Computed values

With PBE, we obtain for a (110) film of GaSb (about 9 Å thick, with P for the outermost Sb) a computed minimum direct energy gap of 0.528 eV. With PBE, we obtain for a (100)-oriented tetragonal diplatinum silicide surface (9.9 Å slab) a nearest-neighbor distance averaged over all atoms of 2.461 Å, a distance between the top and bottom atomic planes of the slab of 8.043 Å and a closest atom–atom distance of 2.428 Å. Calculations on the (101) surface of CuO [P42/mmc] (10.1 Å film) with PBE+D3(BJ) yield a vacuum work function of 5.37 eV. Measurements on CuO (C2/c) find a work function of 5.34 eV (photoemission). Calculations on intermetallic Li₂CdPd [Fm3̄m] with r2SCAN yield an a-axis lattice constant of 6.204 Å. With PBE, we obtain for a neutral As-on-Sb antisite in In3AsSb2 [Cm] (under +2.25% of biaxial strain in the (001) plane, 30-atom cell, from the pure elements) (remark: doubtful: it includes the strain energy of another functional's geometry) an E_f of -0.30 eV. With SevenNet-l3i5 (machine-learned potential), we obtain for Co3Fe2Ni [Pmm2] an atomic volume of 10.9 Å³ per atom. With SevenNet-0 (machine-learned potential), we obtain for silver lanthanum tungstate [C2/m] an atomic volume of 14.4 Å³ per atom. With PBE+D3(BJ), we obtain for InGaSSe [R3m] an a-axis lattice constant of 3.799 Å, a lattice parameter c of 23.99 Å, a mass density of 4.910 g/cm³, a nearest-neighbor distance averaged over all atoms of 2.509 Å and a mean interlayer d-spacing of 7.998 Å.